DFT results

Within r2SCAN, of the electrons alone, at long wavelengths, KGa2AlF6 in Fm-3m is found to have a refr. index of 1.670 and a birefringence of 0.000.
lead scandium antimonate in R3, #146 was studied in r2SCAN, of the electrons alone, at long wavelengths, where its refr. index equals 2.326 and its birefringence equals 0.024.
Within r2SCAN, of the electrons alone, at long wavelengths, Li2NaBr3 in Cc, #9 is found to have a refr. index of 1.598 and a birefringence of 0.022.
Within r2SCAN, of the electrons alone, KPt2S3 in R-3m is found to have a refr. index of 2.747.
Within r2SCAN, of the electrons alone, anti-K2NiF4-type Sr4P2O is found to have a refr. index of 2.514 and a birefringence of 0.085.
Within r2SCAN, of the electrons alone, at long wavelengths, α-bismuth(III) oxide in P21/c, #14 is found to have a refr. index of 2.430 and a birefringence of 0.161. Measurements on it find a refractive index of 2.42 (α (bismite), at 589 nm).
RbCaIrH6 in F-43m was studied in r2SCAN, of the electrons alone, at long wavelengths, where its refr. index equals 1.858 and its birefringence equals 0.000.
SmBiV2O8 in I-4m2 was studied in PBEsol, of the electrons alone, at long wavelengths, where its refr. index equals 2.235 and its birefringence equals 0.272.